With r²SCAN, we obtain for AlNiY (P-62m) a L* value of 79, a CIELAB red-green coordinate a* of -3, a CIE b* of 1 and a C* value in CIELAB color space of 3.
Calculations on CoNaO4Pa (Imma) with HSE06 yield a computed band gap of 4.42 eV.